Computed values

Compound & Symmetry & Theory & Imaginary part of the dielectric constant due to interband transitions at 0.5 eV & Imaginary part of the dielectric constant due to interband transitions at 0.75 eV & Imaginary part of the dielectric constant due to interband transitions at 1 eV & Imaginary part of the dielectric constant due to interband transitions at 1.25 eV & Imaginary part of the dielectric constant due to interband transitions at 1.5 eV & Imaginary part of the dielectric constant due to interband transitions at 2 eV \\
\hline
ScNi3Ga2 & P6/mmm & DFT (r2SCAN) & 55 & 51 & 26 & 22 & 21 & 12 \\